DFT results

Compound, Symmetry, Theory, Result
Pt2Sr2O7, "Fd-3m, No. 227", DFT (r2SCAN), Pt-site μ_spin magnitude (incl. SOC) 0.02 μB; spin contribution to the total magnetic moment with SOC 0.35 μB per formula unit
Bi4Ba3, "Fdd2, No. 43", r2SCAN+rVV10, elastic constant C11 42.1 GPa; elastic constant C12 21.7 GPa; elastic constant C13 16.3 GPa; elastic constant C22 53.4 GPa; elastic constant C23 14.0 GPa; elastic constant C33 50.0 GPa
Pt4Lu3, "R-3, No. 148", DFT (r2SCAN), "colour parameter L* 79; redness (a*) -2; CIELAB yellow-blue coordinate b* 5; CIE 1976 a,b chroma 5"
Cs2Tl2PtO6, C2/m, DFT (r2SCAN), electron density-of-states effective mass 0.65 m_0; N_c at 300 K 1.3e+19 per cm³; E_CB2 − E_CB1 1.62 eV; hole mass 2.7 m_0; m_h* (DOS) 6.0 m_0; N_v at 300 K 3.7e+20 per cm³